We ran MACE-MPA-0+D3(BJ) (machine-learned potential) on Ba2GdSbO6 in Fm-3m and found that its shear modulus (VRH average) is 74.32 GPa, its VRH-averaged elastic modulus E is 186.7 GPa, its elastic stiffness c11 is 259.1 GPa, its elastic stiffness c12 is 61.83 GPa, its elastic stiffness c44 is 61.41 GPa and its Poisson's ratio (Voigt–Reuss–Hill average) is 0.256.
When ScGaAl₂N₄ in P3m1 is calculated with r2SCAN meta-GGA, the average electron effective mass is 0.92 m_e.
We ran PET-MAD-S 1.6+D3(BJ) (machine-learned potential) on BaSrHfTiO₆ in Pmmm (+1% biaxial strain in the (001) plane) and found that its average volume per atom is 13.4 A^3/atom.
We ran PBE+D3(BJ) on Bi₂Sb₂Se₃Te₃ in R3m (-1% uniaxial strain along [11-20]) and found that its average volume per atom is 29.7 A^3/atom.